Computed values

γ-magnesium silver antimonide, temperature: 800 by PET-MAD => difference between the largest and the smallest expansion along the cell's axes, from 300 K to 800 K, in dynamics under a universal potential 0.0 10⁻⁶/K